{"formula": "Ni8GaB2", "sg": "C2/m", "xc": "r²SCAN", "mean net atomic charge of Ni from Bader analysis [e]": 0.02, "mean net atomic charge of Ga from Bader analysis [e]": 0.37, "mean net atomic charge of B from Bader analysis [e]": -0.25}
{"formula": "Cs2BeCl4", "sg": "Pnma", "xc": "r2SCAN+rVV10", "mean net atomic charge of Cs from Bader analysis [e]": 0.87, "mean net atomic charge of Be from Bader analysis [e]": 1.72, "mean net atomic charge of Cl from Bader analysis [e]": -0.87}
{"formula": "Sc2ZrPtO", "sg": "P4/mmm", "xc": "r²SCAN", "mean net atomic charge of Sc from Bader analysis [e]": 1.52, "mean net atomic charge of Zr from Bader analysis [e]": 1.49, "mean net atomic charge of Pt from Bader analysis [e]": -2.97, "mean net atomic charge of O from Bader analysis [e]": -1.57}
{"formula": "Sr3Mn2RhO9", "sg": "P-3m1", "xc": "r2SCAN+U", "mean net atomic charge of Sr from Bader analysis [e]": 1.63, "mean net atomic charge of Mn from Bader analysis [e]": 1.99, "mean net atomic charge of Rh from Bader analysis [e]": 1.70, "mean net atomic charge of O from Bader analysis [e]": -1.17}
{"formula": "La2NbPt3Si4", "sg": "P-4m2", "xc": "r²SCAN", "mean net atomic charge of La from Bader analysis [e]": 1.60, "mean net atomic charge of Nb from Bader analysis [e]": 0.94, "mean net atomic charge of Pt from Bader analysis [e]": -1.77, "mean net atomic charge of Si from Bader analysis [e]": 0.30}
{"formula": "C12H9N2O5PV", "sg": "P2_1/m", "xc": "r2SCAN+rVV10", "mean net atomic charge of N from Bader analysis [e]": -1.33, "mean net atomic charge of H from Bader analysis [e]": 0.16, "mean net atomic charge of V from Bader analysis [e]": 2.16, "mean net atomic charge of C from Bader analysis [e]": 0.17, "mean net atomic charge of P from Bader analysis [e]": 3.88, "mean net atomic charge of O from Bader analysis [e]": -1.37}
{"formula": "cubic boron arsenide", "xc": "r²SCAN", "mean net atomic charge of B from Bader analysis [e]": 0.21, "mean net atomic charge of As from Bader analysis [e]": -0.21}
{"formula": "Li3Al(BO3)2", "sg": "P-1", "xc": "r²SCAN", "mean net atomic charge of Li from Bader analysis [e]": 0.90, "mean net atomic charge of Al from Bader analysis [e]": 2.57, "mean net atomic charge of B from Bader analysis [e]": 2.42, "mean net atomic charge of O from Bader analysis [e]": -1.68}
{"formula": "calcium ferrate(IV)", "sg": "Imma", "xc": "r2SCAN+U", "mean net atomic charge of Ca from Bader analysis [e]": 1.62, "mean net atomic charge of Fe from Bader analysis [e]": 1.98, "mean net atomic charge of O from Bader analysis [e]": -1.20}
{"formula": "Cs3MgCd2Cl9", "sg": "P-3m1", "xc": "r2SCAN+rVV10", "mean net atomic charge of Cs from Bader analysis [e]": 0.87, "mean net atomic charge of Mg from Bader analysis [e]": 1.75, "mean net atomic charge of Cd from Bader analysis [e]": 1.25, "mean net atomic charge of Cl from Bader analysis [e]": -0.76}
{"formula": "LaRu2AsN", "sg": "Cmcm", "xc": "r²SCAN", "mean net atomic charge of La from Bader analysis [e]": 1.65, "mean net atomic charge of Ru from Bader analysis [e]": 0.04, "mean net atomic charge of As from Bader analysis [e]": -0.43, "mean net atomic charge of N from Bader analysis [e]": -1.30}
{"formula": "BiPO4", "sg": "I41/amd", "xc": "r²SCAN", "mean net atomic charge of Bi from Bader analysis [e]": 2.19, "mean net atomic charge of P from Bader analysis [e]": 3.86, "mean net atomic charge of O from Bader analysis [e]": -1.51}